- Al<sub>2</sub>BaTe<sub>4</sub> (100) (#125), 12.7 Å film: r2SCAN+D3(BJ) calculated minimum direct band gap 2.278 eV
- Mg12RhIn3 (P4/mmm), Pb substituting for In (site 2 of 2), 1 in 6: r2SCAN meta-GGA cell parameter a 4.423 Å, c lattice constant 17.22 Å, average distance from the dopant site to its 12 nearest neighbors 3.177 Å, relative change in volume per atom 0.600 %
- V2IrCoSi2 (Pm), neutral V vacancy (site 4 of 8), 48-atom cell: r2SCAN meta-GGA mean outward NN displacement Δr around the defect 0.002 Å, maximum displacement of a host atom from its unrelaxed position 0.102 Å
- CGaTi<sub>2</sub> (#160), N<sub>C</sub> center, 1 in 7: r2SCAN meta-GGA density of states within about 0.4 eV of the Fermi energy 0.375 states/eV per atom
- GeO<sub>8</sub>Sc<sub>4</sub> (110) (#12), 8.9 Å film: HSE06 hybrid DFT calculated VBM–CBM gap 4.95 eV
- NiAs-type palladium monotelluride, Zr<sub>Pd</sub> center, 1 in 16: DFT (PBEsol) substitutional energy -0.60 eV
- HfPdZn<sub>2</sub> (110) (#216), 8.9 Å film: DFT (PBEsol) work function 4.41 eV
- In<sub>2</sub>S<sub>2</sub>Se<sub>2</sub>Zn (#1), As<sub>Se</sub> center (site 2 of 2), 1 in 10: r2SCAN+D4 calculated maximum bandgap in the neighbourhood of the Fermi energy 0.875 eV, calculated highest occupied to lowest unoccupied eigenvalue gap 0.875 eV
- Mn<sub>6</sub>Mo<sub>2</sub>Si<sub>3</sub>W (#12): r2SCAN meta-GGA mean atomic volume 11.9 Å³/atom
- Hf4AuC2S (P-6m2), B substituting for C, 1 in 8: OFR2 density of states within about 0.4 eV of the Fermi energy 0.434 states/eV per atom
- Pt2B (Pnnm), (010) surface, 8.4 Å film: vdW-DF3-opt1 (remark: doubtful: it includes the strain energy of another functional's geometry) E<sub>surf</sub> 2.28 J/m²
- hafnium nitride (HfN) (#194), (10-10)-oriented surface, 5.4 Å film: rev-vdW-DF2 (remark: doubtful) work function 3.91 eV [expt.: HfN (Fm-3m): work function 3.7 eV]
- Ga<sub>2</sub>PdY (010) (#63), 10.0 Å film: HSE06 hybrid DFT density of states within about 0.2 eV of the Fermi energy 0.360 states/eV per atom
- Ag<sub>5</sub>MgSr (100) (#119), 7.2 Å film: r2SCAN meta-GGA E<sub>surf</sub> 0.92 J/m²
- AlGa<sub>4</sub>Pd (#140), Ga<sub>Al</sub><sup>0</sup> center, 24-atom cell: mBEEF (remark: doubtful) density of states within about 0.4 eV of the Fermi energy 0.258 states/eV per atom
- AuRbS<sub>2</sub>Se (010) (#15), 12.4 Å film: HSE06 hybrid DFT calculated VBM–CBM gap 2.78 eV